Q: What does DFT (PBEsol) give for α-Ga2O3 (R-3c) (-1.2% biaxial strain in the (10-10) plane)?
A: The strain energy is 3.460 meV/atom and the half-trace of the in-plane stress tensor (compression negative) is -4.486 GPa.

Task: estimate the PET-OMAD-S (machine-learned potential) result for MoNbAs3 (No. 12) ((100) biaxial strain, ε = -1.6%).
Answer: strain energy 5.900 meV/atom and half-trace of the in-plane stress tensor (compression negative) -3.521 GPa

Task: estimate the DFT (PBEsol) result for Ag4Mg5Tl (No. 123) ((001) biaxial strain, ε = +4.5%) (remark: doubtful).
Answer: strain energy 15.06 meV/atom

Q: What does MACE-MPA-0 (machine-learned potential) give for WNi2 (Cmcm) (-2% biaxial strain in the (001) plane)?
A: The strain energy is 14.65 meV/atom and the half-trace of the in-plane stress tensor (compression negative) is -9.689 GPa.

Task: estimate the rev-vdW-DF2 result for PbSnO3 (No. 12) ((001) biaxial strain, ε = -0.75%).
Answer: strain energy 1.297 meV/atom and half-trace of the in-plane stress tensor (compression negative) -1.565 GPa

Task: estimate the r2SCAN+rVV10 result for CdTeMoO6 (No. 113) (under uniaxial strain of +2% in the [110] direction).
Answer: strain energy 2.024 meV/atom and axial stress under uniaxial loading (tensile positive) 2.324 GPa

Q: What does PET-MAD-S 1.6 (machine-learned potential) give for Ba4AsS3 (No. 221) ((111) biaxial strain, ε = +3.6%)?
A: The strain energy is 19.28 meV/atom and the half-trace of the in-plane stress tensor (compression negative) is 2.396 GPa.

Task: estimate the r2SCAN meta-GGA result for CsNaOsO4 (I-4) (+1% uniaxial strain along [001]).
Answer: strain energy 0.080 meV/atom and axial stress under uniaxial loading (tensile positive) 0.157 GPa

Task: estimate the rev-vdW-DF2 result for HfSe3 (No. 11) (under uniaxial strain of +2% in the [100] direction).
Answer: strain energy 2.586 meV/atom and axial stress under uniaxial loading (tensile positive) 1.805 GPa

Q: What does PET-OMat-S (machine-learned potential) give for Ga2Sn4BiAs (No. 39) ((001) biaxial strain, ε = +3.6%)?
A: The strain energy is 13.12 meV/atom and the half-trace of the in-plane stress tensor (compression negative) is 1.698 GPa.

Task: estimate the SevenNet-0 (machine-learned potential) result for TaNb5Mo6 (No. 71) ((100) biaxial strain, ε = -1.5%).
Answer: strain energy 4.389 meV/atom and half-trace of the in-plane stress tensor (compression negative) -2.766 GPa

Task: estimate the PET-OMat-S (machine-learned potential) result for FeSbSe (No. 14) ((001) biaxial strain, ε = +2.4%).
Answer: strain energy 17.64 meV/atom and half-trace of the in-plane stress tensor (compression negative) 6.041 GPa